| Formula | System | Theory | Remark | Result |
|---|---|---|---|---|
| low-density amorphous InGaZnO$_4$ (5.53 g/cm³) | In atom (bonded to 5 O; 3.18 Å from the defect) at interstitial H (charge -1; as H on metal; nearest metals In at 1.9 Å, In at 2.3 Å, Ga at 3.2 Å, In at 3.2 Å and In at 3.3 Å) | r2SCAN | such values missed their lab check, which had only other elements; a learned potential made the glass; usually not the lowest form at this charge | quadrupole coupling C_Q of ¹¹⁵In -127 MHz; field-gradient asymmetry η 0.60 |
| In-Ga-Zn oxide (amorphous, 10:1:1 metal atomic ratio) | In atom (bonded to 4 O at 2.01 to 2.06 Å), defect-free, melt-quenched sample 4 | HSE06 on r2SCAN geometries | such values missed their lab check, which had only other elements; a learned potential made the glass; the sign means little, as η is near 1 | quadrupole coupling C_Q of ¹¹⁵In 92 MHz |
| amorphous In-Ga-Zn oxide (In:Ga:Zn = 1:1:2) | In atom (bonded to 5 O; 3.79 Å from the defect) at an O vacancy holding one H (charge +1; as H on metal; the missing O was bonded to 1 Ga and 2 Zn; nearest metals Zn at 1.7 Å, Zn at 1.8 Å, Ga at 2.6 Å, Zn at 3.1 Å and Ga at 3.2 Å) | r2SCAN | such values missed their lab check, which had only other elements; a learned potential made the glass | quadrupole coupling C_Q of ¹¹⁵In -300 MHz; field-gradient asymmetry η 0.34 |
| In-Ga-Zn oxide (amorphous, 1:4:1 metal atomic ratio) | In atom (bonded to 6 O; 3.34 Å from the defect) at interstitial H (charge +1; as a hydroxyl; nearest metals In at 2.5 Å, In at 2.7 Å, Ga at 3.0 Å, In at 3.2 Å and In at 3.3 Å) | r2SCAN | such values missed their lab check, which had only other elements; a learned potential made the glass; the sign means little, as η is near 1 | quadrupole coupling C_Q of ¹¹⁵In -137 MHz; field-gradient asymmetry η 0.99 |
| amorphous In-Ga-Zn oxide (In:Ga:Zn = 2:1:1) | In atom (bonded to 6 O; 3.95 Å from the defect) at an O vacancy holding one H (charge -1; as H on metal; the missing O was bonded to 2 In and 1 Ga; nearest metals Ga at 1.5 Å, In at 1.7 Å, In at 2.3 Å, Ga at 3.8 Å and In at 3.9 Å) | r2SCAN | such values missed their lab check, which had only other elements; a learned potential made the glass; metals trap two of the electrons, and in HSE06 such forms are almost never as stable as charge +1 | quadrupole coupling C_Q of ¹¹⁵In 108 MHz; field-gradient asymmetry η 0.31 |
| amorphous ternary oxide containing indium and zinc in a mole ratio of 1 to 3 | In atom (bonded to 5 O; to 6 O without the defect; 2.32 Å from the defect) at an O vacancy holding one H (charge +1; as H on metal; the missing O was bonded to 1 In and 3 Zn; nearest metals Zn at 1.9 Å, Zn at 2.0 Å, In at 2.3 Å, Zn at 2.4 Å and Zn at 3.1 Å) | HSE06 on r2SCAN geometries | such values missed their lab check, which had only other elements; a learned potential made the glass | quadrupole coupling C_Q of ¹¹⁵In 215 MHz |
| In-Ga-Zn oxide (amorphous, 2:2:1 metal atomic ratio) | In atom (bonded to 6 O; 2.76 Å from the defect) at interstitial H (charge +1; as a hydroxyl; nearest metals Zn at 2.4 Å, Zn at 2.6 Å, In at 2.7 Å, In at 2.7 Å and In at 2.8 Å) | LAK on r2SCAN geometries | such values missed their lab check, which had only other elements; a learned potential made the glass; the sign means little, as η is near 1 | quadrupole coupling C_Q of ¹¹⁵In 98 MHz |
| amorphous In-Ga oxide (In:Ga = 3:1) | In atom (bonded to 5 O at 2.09 to 2.20 Å), defect-free, quenched sample 3 | HSE06 on r2SCAN geometries | such values missed their lab check, which had only other elements; a learned potential made the glass; the sign means little, as η is near 1 | quadrupole coupling C_Q of ¹¹⁵In 106 MHz |
| amorphous ternary oxide containing indium and zinc in a mole ratio of 5 to 1 | In atom (bonded to 5 O; to 6 O without the defect; 2.61 Å from the defect) at an O vacancy holding two H (charge +2; as one H on metal and a hydroxyl; the missing O was bonded to 4 In and 1 Zn; nearest metals Zn at 2.0 Å, In at 2.3 Å, In at 2.6 Å, In at 2.7 Å and In at 2.8 Å) | HSE06 on r2SCAN geometries | such values missed their lab check, which had only other elements; a learned potential made the glass | quadrupole coupling C_Q of ¹¹⁵In -227 MHz |
| In-Ga-Zn oxide (amorphous, 4:1:1 metal atomic ratio) | In atom (bonded to 6 O at 2.07 to 2.38 Å), defect-free, melt-quenched sample 4 | HSE06 on r2SCAN geometries | such values missed their lab check, which had only other elements; a learned potential made the glass | quadrupole coupling C_Q of ¹¹⁵In 259 MHz |
| amorphous In-Ga-Zn oxide (In:Ga:Zn = 1:3:2) | In atom (bonded to 5 O; to 6 O without the defect; 2.40 Å from the defect) at an O vacancy (charge +2; the missing O was bonded to 1 In, 1 Ga and 1 Zn; nearest metals In at 2.4 Å, Zn at 2.4 Å, Ga at 3.2 Å, Ga at 3.3 Å and In at 3.4 Å) | HSE06 on r2SCAN geometries | such values missed their lab check, which had only other elements; a learned potential made the glass; includes a lasting rearrangement of the glass | quadrupole coupling C_Q of ¹¹⁵In -160 MHz |
| amorphous ternary oxide containing indium and zinc in a mole ratio of 1 to 1 | In atom (bonded to 5 O; 3.94 Å from the defect) at an O vacancy holding two H (charge +2; as one H on metal and a hydroxyl; the missing O was bonded to 4 In; nearest metals In at 2.0 Å, In at 2.1 Å, In at 2.4 Å, In at 2.6 Å and In at 3.5 Å) | r2SCAN | such values missed their lab check, which had only other elements; a learned potential made the glass | quadrupole coupling C_Q of ¹¹⁵In -389 MHz; field-gradient asymmetry η 0.69 |
| In-Ga-Zn oxide (amorphous, 3:1:2 metal atomic ratio) | In atom (bonded to 4 O and 1 H; to 5 O without the defect; 2.05 Å from the defect) at an O vacancy holding one H (charge +1; as H on metal; the missing O was bonded to 3 In; nearest metals In at 2.1 Å, In at 2.2 Å, In at 2.6 Å, Zn at 3.3 Å and Zn at 3.5 Å) | LAK on r2SCAN geometries | such values missed their lab check, which had only other elements; a learned potential made the glass | quadrupole coupling C_Q of ¹¹⁵In 277 MHz |
| In-Ga-Zn oxide (amorphous, 2:1:2 metal atomic ratio) | In atom (bonded to 5 O at 2.04 to 2.36 Å), defect-free, melt-quenched sample 3 | r2SCAN | such values missed their lab check, which had only other elements; a learned potential made the glass | quadrupole coupling C_Q of ¹¹⁵In -193 MHz; field-gradient asymmetry η 0.47 |
| a-In$_2$O$_3$ | In atom (bonded to 4 O; to 5 O without the defect; 3.70 Å from the defect) at an O vacancy (charge 0; the missing O was bonded to 4 In; nearest metals In at 1.8 Å, In at 2.0 Å, In at 2.6 Å, In at 3.0 Å and In at 3.7 Å) | LAK on r2SCAN geometries | such values missed their lab check, which had only other elements; a learned potential made the glass; it may ionize in a larger cell | quadrupole coupling C_Q of ¹¹⁵In 206 MHz |
| amorphous ternary oxide containing indium and gallium in a mole ratio of 1 to 2 | In atom (bonded to 6 O; 3.93 Å from the defect) at an O vacancy holding one H (charge +1; as H on metal; the missing O was bonded to 1 In and 2 Ga; nearest metals Ga at 1.9 Å, Ga at 2.0 Å, In at 2.3 Å, In at 3.3 Å and Ga at 3.5 Å) | HSE06 on r2SCAN geometries | such values missed their lab check, which had only other elements; a learned potential made the glass; the sign means little, as η is near 1 | quadrupole coupling C_Q of ¹¹⁵In -173 MHz |
| amorphous ternary oxide containing indium and gallium in a mole ratio of 1 to 1 | In atom (bonded to 5 O and 1 H; to 6 O without the defect; 2.02 Å from the defect) at an O vacancy holding one H (charge -1; as H on metal; the missing O was bonded to 3 In and 1 Ga; nearest metals Ga at 1.7 Å, In at 1.8 Å, In at 2.5 Å, Ga at 3.6 Å and Ga at 3.7 Å) | HSE06 on r2SCAN geometries | such values missed their lab check, which had only other elements; a learned potential made the glass; metals trap two of the electrons, and in HSE06 such forms are almost never as stable as charge +1 | quadrupole coupling C_Q of ¹¹⁵In -271 MHz |
| amorphous ternary oxide containing indium and zinc in a mole ratio of 1 to 5 | In atom (bonded to 5 O; 3.84 Å from the defect) at an O vacancy holding one H (charge +1; as H on metal; the missing O was bonded to 1 In and 3 Zn; nearest metals Zn at 1.9 Å, Zn at 2.0 Å, In at 2.4 Å, Zn at 2.8 Å and Zn at 3.1 Å) | HSE06 on r2SCAN geometries | such values missed their lab check, which had only other elements; a learned potential made the glass | quadrupole coupling C_Q of ¹¹⁵In 253 MHz |
| amorphous ternary oxide containing indium and gallium in a mole ratio of 2 to 1 | In atom (with a share of the trapped electrons; neighbours O at 2.14, 2.18, 2.32, 2.33 and 2.36 Å; nearest metal Ga at 2.64 Å; 5.54 Å from the defect) at an O vacancy holding one H (charge -1; as H on metal; the missing O was bonded to 2 In and 1 Ga; nearest metals In at 1.8 Å, In at 2.2 Å, Ga at 2.9 Å, Ga at 3.2 Å and Ga at 3.2 Å) | r2SCAN | such values missed their lab check, which had only other elements; a learned potential made the glass; it may ionize in a larger cell; metals trap two of the electrons, and in HSE06 such forms are almost never as stable as charge +1 | quadrupole coupling C_Q of ¹¹⁵In -314 MHz; field-gradient asymmetry η 0.35 |